With PBE, we obtain for the anatase HfO2 (001) surface (10.6 Å slab) a mean nearest-neighbour distance of 2.079 Å, a film thickness (nucleus to nucleus) of 8.959 Å and a minimum atomic pair distance r_min of 2.072 Å.
With LDA, we obtain for a sheet of Sn2Pt2Se5S3 a mean nearest-neighbour distance of 2.458 Å, a distance between the outermost atomic planes of 3.069 Å, a cell length a of 7.333 Å, a length of lattice vector b of 12.65 Å, an average distance between S and its 3 nearest neighbours of 2.443 Å and an average distance between Se and its 3 nearest neighbours of 2.600 Å.
Calculations on the (101) surface of B2 NiAl in Pm-3m (12.2 Å film) with PBEsol yield a mean nearest-neighbour distance of 2.446 Å, a film thickness (nucleus to nucleus) of 10.29 Å and a minimum atomic pair distance r_min of 2.386 Å.
Calculations on an isolated sheet of TlGaSeTe in R3m, #160 (4-layer slab) with PBE+D3(BJ) yield a mean nearest-neighbour distance of 2.663 Å, a distance between the outermost atomic planes of 29.91 Å and a mean interlayer distance of 8.201 Å.